First-principles data

VSnS4, 2D sheet / r2SCAN / calculated energy gap: 0.0 eV
GaRePt2 (Fm-3m), lattice fixed to that of Pt2MnGa / WC / calculated energy gap: 0.0 eV
SrHfTe6, sheet, +4% biaxial strain in its plane / PBEsol / calculated energy gap: 0.0 eV
Sn2SbVO6 (Pmm2), lattice fixed to that of Sn2SbNbO6 / LDA / calculated energy gap: 0.0 eV
argutite (GeO2), (001) plane strained biaxially by +2.25% / HSE06 / calculated energy gap: 2.6 eV [measured: unstrained GeO2 (rutile, P42/mnm): band gap 4.68 eV]
TaGaSr2O6 (I4/m), (001) plane strained biaxially by +1% / LDA / calculated energy gap: 4.0 eV
Cd3Pb3S2Se4 (P4mm), (110) plane strained biaxially by +1.6% / HSEsol / calculated energy gap: 0.3 eV
In4Ag (I4/mmm) / r2SCAN+rVV10 / calculated energy gap: 0.0 eV
CaMg2PBi (P3m1) / GW (G0W0@PBE) / calculated energy gap: 1.2 eV
GaSbBr6, 2D sheet / AM05 / calculated energy gap: 2.2 eV
cotunnite-type CaH2 (Pnma) / PBE / calculated energy gap: 3.0 eV
Hf2TiS6, 2D sheet / HSE06 / calculated energy gap: 1.3 eV